We ran non-spin-polarized r²SCAN+rVV10//rev-vdW-DF2 on the reaction OH* → H* + O* on NbSi2(10-12) (remark: the same calculation in rev-vdW-DF2 missed its lab check; these minima needn't be the lowest) and found that its forward barrier from the local minimum just before the transition state is 0.934 eV and its reverse barrier from the local minimum just after the transition state is 0.939 eV.

We ran r²SCAN with half a core hole on an O atom (neighbours Ga at 1.82 Å (which has 4 O), Ga at 1.84 Å (4 O), In at 2.27 Å (6 O)) in amorphous mixed oxide of indium, gallium and zinc in the atomic proportions 3:1:2 (sample 4, generated by quenching, no defect introduced, smeared by 1 eV, energy axis anchored to the peak position measured for ZnO) (remark: such values missed their lab check; a learned potential made the glass) and found that its onset of the O K-edge absorption (where the cross-section reaches 0.25 Mb) is 532.60 eV, its centroid of the O K-edge absorption (over 528 to 548 eV) is 538.90 eV, its peak energy of the O K-edge absorption (1st of 4 peaks) is 534.7 eV, its peak energy of the O K-edge absorption (2nd of 4 peaks) is 536.4 eV, its peak energy of the O K-edge absorption (3rd of 4 peaks) is 538.1 eV and its peak energy of the O K-edge absorption (4th of 4 peaks) is 542.4 eV.